At the DFT (PBEsol) level, the band of the symmetric Ru-C stretch of CH bonded to two C and Ru (one mode per cell) at the reacting site after the step RuCp2 → Ru(C5H5)* + C5H5* on bare iridium (111) substrate (1.0 nm² cell) (remark: such values missed their lab check in r2SCAN+rVV10; the product may have lower forms) shows a harmonic frequency of 323 cm⁻¹.

At the rev-vdW-DF2 level, the band of the bend of OH bonded to Si (mixed with the Si-O stretch of OH bonded to Si; motion of the slab's own bonds; one mode per cell) at the reacting site after the step O-Hf(C5H5)(NMe2)2* → O-HfH(C5H5)(NMe2)* + MeN=CH2 (earlier: HfCp(NMe2)3 binds at O-H and loses NMe2 as HNMe2) on α-cristobalite SiO2(101) with 4.9 single silanols per nm² (1.6 nm² cell) (remark: such values missed their lab check in r2SCAN+rVV10; the product may have lower forms) shows a harmonic frequency of 981 cm⁻¹.

At the DFT (PBEsol) level, the band of the O-H stretch of weakly hydrogen-bonded OH bonded to Ga (one mode per cell) at the reacting site after the step H2O(g) → OH* + H* (at two bonded surface atoms (bare Ga and bare N)) on clean (10-10) surface of GaN (1.3 nm² cell) (remark: the product may have lower forms) shows a harmonic frequency of 3618 cm⁻¹.

According to DFT (PBEsol), the band of the C-C stretch of CH bonded to two C and Mo (mixed with the bend of CH bonded to two C and Mo; bend of CH bonded to two C and two Mo; the 3rd highest in wavenumber of 3 such; one mode per cell) at the reacting site after the step aniline → NHPh* + H* (aniline dissociates at a bond to H) on bare molybdenum (110) substrate (1.1 nm² cell) (remark: such values missed their lab check in r2SCAN+rVV10; the product may have lower forms) has a harmonic frequency of 955 cm⁻¹.

At the DFT (PBEsol) level, the band of the bend of OH bonded to Ga and In (the highest in wavenumber of 3 such; one mode per cell) at the reacting site before the step O-H* + AlMe3 → O-AlMe2* + CH4 on a-InGaZnO4 with 6.9 surface OH sites per nm² (1.2 nm² cell) (remark: such values missed their lab check in r2SCAN+rVV10; one small patch, and a learned potential made the glass) shows a harmonic frequency of 1073 cm⁻¹.

According to rev-vdW-DF2, the band of the antisymmetric C-H stretch of CH3 bonded to C (mixed with the C-H stretch of CH2 bonded to two C; 2 modes per cell) at the reacting site after the step O-H* + Si(nPr)Cl3 → O-Si(nPr)Cl2* + HCl on hydroxylated α-Al2O3(0001) slab bearing 15.3 bridging OH per square nanometer of surface (1.4 nm² cell) (remark: such values missed their lab check in r2SCAN+rVV10; the product may have lower forms) has an intensity-weighted band centre (harmonic) of 2978 cm⁻¹.

According to RPBE at r2SCAN's lattice, the complex formed by the O interstitial and Sc substituting for Si (O_i–Sc_Si) in 4H-silicon carbide (4H polytype, charge -1, Cs symmetry, local vibrational mode: the 3rd highest of 3, in a phonon gap) (remark: its lab check passed, but had no case like this) has a harmonic vibrational frequency of 644 cm⁻¹.

According to DFT (r2SCAN), the complex formed by Si substituting for Hf and F substituting for O (SiHf–FO) in ordered Hf0.5Zr0.5O2 (space group Pc) (polar orthorhombic phase, Hf and Zr in alternate (001) planes, charge +1, at a 3-fold site of O, C1 symmetry, local vibrational mode: the highest of 3) (remark: its lab check passed, but had no case like this) has a harmonic vibrational frequency of 981 cm⁻¹, a harmonic vibrational frequency with silicon-30 substituted for the defect's silicon-28 atom of 967 cm⁻¹ and a harmonic LVM frequency with one ¹⁶O located 1.62 Å from the defect Si replaced by ¹⁸O of 963 cm⁻¹.

According to r2SCAN+rVV10, the band of the rock of CH3 bonded to N (mixed with the antisymmetric N-C stretch of CH3 bonded to N; the 3rd highest in wavenumber of 3 such; 6 modes per cell) at the reacting site after the step Ge-H* + Hf(NMe2)4 → Ge-Hf(NMe2)3* + HNMe2 on Ge(111) with a full monolayer of H in on-top sites (1.2 nm² cell) (remark: the product may have lower forms) has an intensity-weighted band centre (harmonic) of 1083 cm⁻¹ and a harmonic frequency with H replaced by D of 831 cm⁻¹.

According to HSE06 at r2SCAN's lattice, the complex formed by the H interstitial and Y substituting for Hf (H_i–Y_Hf) in hafnia (space group Pca21) (charge -2, C1 symmetry, local vibrational mode: the 2nd highest of 3) has a vibrational wavenumber in the harmonic approximation using a cell with 96 sites and a single k point of 1261 cm⁻¹.

According to HSE06 at r2SCAN's lattice, S substituting for O (SO) in wurtzite zinc oxide (space group P63mc) (charge 0, C3v symmetry, local vibrational mode: the highest of 2, 2-fold degenerate, in a phonon gap) (remark: its lab check passed, but had no case like this) has a harmonic vibrational frequency of 368 cm⁻¹.

At the RPBE at r2SCAN's lattice level, O on P's site in zinc-blende InP (space group F-43m) (charge 0, Td symmetry, local vibrational mode: the only one, 3-fold degenerate, in a phonon gap) (remark: its lab check passed, but had no case like this; may depend on the cell's size and k-points) shows a harmonic vibrational frequency of 255 cm⁻¹.

At the r2SCAN+rVV10 level, the band of the Si-N stretch of NH bonded to Hf and Si (mixed with the Si-N stretch of NH2 bonded to Si; one mode per cell) at the reacting site after the step N-H* + HfCl4 → N-HfCl3* + HCl on β-Si3N4(10-10) with 4.5 NH2 and 4.5 NH per nm² (1.3 nm² cell) (remark: such values missed their lab check in r2SCAN+rVV10; the product may have lower forms) shows a harmonic frequency of 885 cm⁻¹.

According to HSE06 at r2SCAN's lattice, the complex formed by Ga substituting for Zr and C substituting for O (GaZr–CO) in monoclinic zirconium dioxide (charge +2, at a 3-fold site of O, C1 symmetry, local vibrational mode: the highest of 2) (remark: its lab check passed, but had no case like this) has a harmonic vibrational frequency of 1238 cm⁻¹.

At the DFT (r2SCAN) level, the complex formed by the H interstitial and Ca substituting for Y (H_i–Ca_Y) in cubic yttria (charge 0, C1 symmetry, local vibrational mode: the 3rd highest of 3, a bend or wag of H across its bond to O) shows a harmonic vibrational frequency of 755 cm⁻¹ and a harmonic LVM frequency with one ¹⁶O located 0.98 Å from the defect H replaced by ¹⁸O of 753 cm⁻¹.

At the DFT (r2SCAN) level, the complex formed by a missing Ga atom and N substituting for P (VGa–NP) in zinc-blende gallium phosphide (space group F-43m) (charge -1, C3v symmetry, local vibrational mode: the 2nd highest of 2, in a phonon gap) (remark: its lab check passed, but had no case like this; the cell may be too small) shows a harmonic vibrational frequency of 299 cm⁻¹, a vibrational wavenumber in the harmonic approximation using a cell with 64 sites and a single k point of 310 cm⁻¹ and a harmonic vibrational frequency with the defect's ¹⁴N replaced by ¹⁵N of 294 cm⁻¹.